Calculated properties

As<sub>2</sub>BaSi<sub>2</sub> (P4<sub>2</sub>mc) | r2SCAN+rVV10 | density: 4.57 g/cm³ | energy above competing phases: 1 meV/atom | cohesive energy: 4.26 eV/atom
UNiSi2 (Cmcm) | r2SCAN meta-GGA | density: 8.93 g/cm³ | energy above competing phases: -65 meV/atom | cohesive energy: 5.52 eV/atom | states at Fermi level: 0.56 per eV per atom
Hg<sub>2</sub>Sr<sub>3</sub>Tl (P4/mmm) | r2SCAN meta-GGA | density: 7.51 g/cm³ | energy above competing phases: -3 meV/atom | cohesive energy: 1.96 eV/atom | states at Fermi level: 0.49 per eV per atom
Ba<sub>9</sub>Sr<sub>40</sub>Zn<sub>26</sub> (P2/m) | r2SCAN meta-GGA | density: 3.42 g/cm³ | energy above competing phases: 11 meV/atom | cohesive energy: 1.84 eV/atom | states at Fermi level: 0.86 per eV per atom
Cr<sub>7</sub>O<sub>12</sub> (P1) | r2SCAN+U | density: 4.88 g/cm³ | states at Fermi level: 0.296 per eV per atom
Br<sub>2</sub>IMgRb (P4/mbm) | r2SCAN meta-GGA | density: 4.02 g/cm³ | energy above competing phases: 44 meV/atom | cohesive energy: 2.95 eV/atom
AlHSe (P2<sub>1</sub>2<sub>1</sub>2<sub>1</sub>) | r2SCAN+rVV10 | density: 3.62 g/cm³ | energy above competing phases: 15 meV/atom | cohesive energy: 3.50 eV/atom
CrO<sub>4</sub>S (C2/c) | r2SCAN+U | density: 3.29 g/cm³